At the r²SCAN level, the (112) surface of AlGa5Ta2 (P-4m2, #115) (remark: on (112), next to Ta) shows a kinetic barrier to dissociation of surface-bound CH4 with the r2SCAN meta-GGA of 0.73 eV, a dissociative adsorption barrier of gas-phase CH4 (r2SCAN) of 0.58 eV and a r2SCAN saddle-point energy for CH4 dissociation of 0.58 eV.

At the r2SCAN+rVV10 level, Zn3Se2S (Imm2) shows a calculated band gap E_g of 2.07 eV.

According to r2SCAN+rVV10, KB2C4N (P-1, #2) has a G of 62 GPa and a Young's modulus E of 151 GPa.

According to r2SCAN+U, NaLi2VO4 (I-42m) has a net magnetic moment μ of 0.00 μ_B/atom.